DFT results

## diamond cubic elemental silicon (Fd-3m, No. 227), Co_i, charge 0, spin 1/2, about D3d symmetry, nucleus: Si with 4 Si at 2.35 to 2.36 Å, 7.05 Å from the atom with the most spin, mean of 12 alike
HSE06 hybrid DFT results
remark: not HSE06's ground state; the isotropic part lacks core polarization
principal ²⁹Si hyperfine value (smallest in size): 0.92 MHz
principal ²⁹Si hyperfine value (middle in size): 1.11 MHz
principal ²⁹Si hyperfine value (largest in size): 1.15 MHz

## zinc-blende gallium(III) phosphide (F-43m, No. 216), V_P–Si_Ga complex, charge +1, spin 1/2, about Cs symmetry, nucleus: Si with 3 P at 2.29 Å, part of the defect and with the most spin
HSE06 hybrid DFT results
remark: this charge is never the stable one; the isotropic part lacks core polarization
principal ²⁹Si hyperfine value (smallest in size): -578 MHz
principal ²⁹Si hyperfine value (middle in size): -578 MHz
principal ²⁹Si hyperfine value (largest in size): -693 MHz

## 4H-carborundum, F_i–B_Si complex, 4H polytype, charge -1, spin 1/2, on the quasi-cubic site of Si, about C1 symmetry, nucleus: Si with 4 C at 1.83 to 1.89 Å, 4.29 Å from the atom with the most spin
HSE06 hybrid DFT results
remark: this charge is never the stable one; the isotropic part lacks core polarization
principal ²⁹Si hyperfine value (smallest in size): -25.5 MHz
principal ²⁹Si hyperfine value (middle in size): -25.7 MHz
principal ²⁹Si hyperfine value (largest in size): -34.8 MHz

## theta-Al2O3 (C2/m), Si on Al's site next to interstitial H, charge +1, spin 1/2, on the Al site with 4 O at a mean 1.77 Å, about C1 symmetry, nucleus: Si with 4 O at 1.66 to 1.70 Å, part of the defect, 1.92 Å from the atom with the most spin
HSE06 hybrid DFT results
remark: this charge is never the stable one; the isotropic part lacks core polarization
principal ²⁹Si hyperfine value (smallest in size): -14.1 MHz
principal ²⁹Si hyperfine value (middle in size): -14.2 MHz
principal ²⁹Si hyperfine value (largest in size): -45.0 MHz

## w-aluminium nitride, Si_Al–S_N complex, charge +1, spin 1/2, about Cs symmetry, nucleus: Si with 3 N at 1.77 to 1.78 Å and 1 S at 2.30 Å, part of the defect and with the most spin
HSE06 hybrid DFT results
remark: the isotropic part lacks core polarization
principal ²⁹Si hyperfine value (smallest in size): -248 MHz
principal ²⁹Si hyperfine value (middle in size): -248 MHz
principal ²⁹Si hyperfine value (largest in size): -381 MHz

## β-Si3N4 (P63/m), C on Si's site next to Ti on Si's site, charge -3, spin 1/2, about C1 symmetry, nucleus: Si with 4 N at 1.67 to 1.76 Å, 3.32 Å from the atom with the most spin
HSE06 hybrid DFT results
remark: the isotropic part lacks core polarization
principal ²⁹Si hyperfine value (smallest in size): -21.1 MHz
principal ²⁹Si hyperfine value (middle in size): -21.2 MHz
principal ²⁹Si hyperfine value (largest in size): -25.4 MHz

## rutile germanium oxide (P42/mnm, No. 136), Si_Ge–Al_Ge complex, charge 0, spin 1/2, about Cs symmetry, nucleus: Si with 6 O at 1.75 to 1.94 Å, part of the defect, 1.94 Å from the atom with the most spin
HSE06 hybrid DFT results
remark: the isotropic part lacks core polarization
principal ²⁹Si hyperfine value (smallest in size): 14.0 MHz
principal ²⁹Si hyperfine value (middle in size): 15.0 MHz
principal ²⁹Si hyperfine value (largest in size): 15.1 MHz

## α-quartz SiO2 (P3221), Re on Si's site, charge +1, spin 1, about C2 symmetry, nucleus: Si with 4 O at 1.60 to 1.66 Å, 3.21 Å from the atom with the most spin, mean of 2 alike
HSE06 hybrid DFT results
remark: the isotropic part lacks core polarization
principal ²⁹Si hyperfine value (smallest in size): -9.40 MHz
principal ²⁹Si hyperfine value (middle in size): -9.77 MHz
principal ²⁹Si hyperfine value (largest in size): -13.3 MHz

## zinc-blende SiGe, Mn_Si, an ordered alloy, charge +1, spin 1, about Td symmetry, nucleus: Si with 4 Ge at 2.40 Å, 7.86 Å from the atom with the most spin, mean of 12 alike
HSE06 hybrid DFT results
remark: may be spin-contaminated; the isotropic part lacks core polarization
principal ²⁹Si hyperfine value (smallest in size): -0.02 MHz
principal ²⁹Si hyperfine value (middle in size): -0.15 MHz
principal ²⁹Si hyperfine value (largest in size): 2.67 MHz

## ZrSiO4 (I41/amd), Y on Zr's site next to interstitial H, charge -1, spin 1/2, about C1 symmetry, nucleus: Si with 4 O at 1.59 to 1.68 Å, 3.9 Å from the atom with the most spin
HSE06 hybrid DFT results
remark: this charge is never the stable one; the isotropic part lacks core polarization
principal ²⁹Si hyperfine value (smallest in size): -6.12 MHz
principal ²⁹Si hyperfine value (middle in size): -6.20 MHz
principal ²⁹Si hyperfine value (largest in size): -7.76 MHz

## sinoite (disilicon dinitride oxide), O_N–C_N complex, charge +1, spin 1/2, about C1 symmetry, nucleus: Si with 1 O at 1.61 Å, 2 N at 1.72 to 1.73 Å and 1 C at 1.81 Å, 1.81 Å from the atom with the most spin
HSE06 hybrid DFT results
remark: the isotropic part lacks core polarization
principal ²⁹Si hyperfine value (smallest in size): 30.2 MHz
principal ²⁹Si hyperfine value (middle in size): 32.7 MHz
principal ²⁹Si hyperfine value (largest in size): 34.2 MHz

## C-type yttrium(III) oxide, Si_Y, charge +2, spin 1/2, on the Y site with 6 O at a mean 2.28 Å, about C1 symmetry, nucleus: Si with 4 O at 1.68 to 1.69 Å, part of the defect, 2.97 Å from the atom with the most spin
HSE06 hybrid DFT results
remark: the isotropic part lacks core polarization
principal ²⁹Si hyperfine value (smallest in size): 1.40 MHz
principal ²⁹Si hyperfine value (middle in size): 2.81 MHz
principal ²⁹Si hyperfine value (largest in size): 2.96 MHz